Computed values

With GGA-PBE, we obtain for VW<sub>2</sub>MoSi<sub>8</sub> (P2/m) an electronic density of states near the Fermi level (within about 0.4 eV) of 0.257 states/eV per atom.

With r²SCAN, we obtain for TaWMoP<sub>3</sub> (P3m1) an electronic density of states near the Fermi level (within about 0.4 eV) of 0.410 states/eV per atom.

Calculations on B13N2 (R-3m) (at 16 GPa) with WC yield an electronic density of states near the Fermi level (within about 0.4 eV) of 0.173 states/eV per atom.

With GGA-PBEsol, we obtain for Co4Ni4Si3Ge (Pm) (-1% uniaxial strain along [010]) an electronic density of states near the Fermi level (within about 0.4 eV) of 0.776 states/eV per atom.

With GGA-PBE, we obtain for Nb2CN (Cmmm) (+2.25% shear strain between [010] and [001]) an electronic density of states near the Fermi level (within about 0.4 eV) of 0.399 states/eV per atom.

Calculations on Nb<sub>2</sub>W<sub>3</sub>S<sub>5</sub>Se<sub>5</sub> (Cm) with PBE+D3(BJ) yield an electronic density of states near the Fermi level (within about 0.4 eV) of 0.330 states/eV per atom.

With GGA-PBE, we obtain for W3Mo5N8 (P3m1) (+3% biaxial strain in the (0001) plane, other dimensions held) (remark: doubtful: the average over energy may be far from the value at the Fermi level itself, and can even change the other way) an electronic density of states near the Fermi level (within about 0.4 eV) of 0.400 states/eV per atom.

Calculations on Mn<sub>3</sub>PtO (P-4m2) (+1.6% [110] uniaxial strain, lateral dimensions fixed) with GGA-PBEsol yield an electronic density of states near the Fermi level (within about 0.4 eV) of 0.932 states/eV per atom, a maximum site-projected spin moment of 2.805 μB, a strain energy E<sub>s</sub> of 1.711 meV atom⁻¹ and a σ (uniaxial, tension positive) of 3.805 GPa.